With r2SCAN, we obtain for V2CrCoIr2Al2 (space group P-4m2, No. 115) a formation energy of -0.63 eV per atom. Calculations on lithium sodalite (Li4Al3Si3O12Cl) with r2SCAN yield an electron DOS effective mass of 0.51 m₀, an effective DOS Nc (T = 300 K) of 9.1e+18 per cm³, a splitting between the lowest and second-lowest conduction bands of 1.76 eV, a hole eff. mass of 36 m₀, a valence-band density-of-states effective mass of 29 m₀ and an effective density of states at the valence band edge at 300 K of 3.9e+21 per cm³.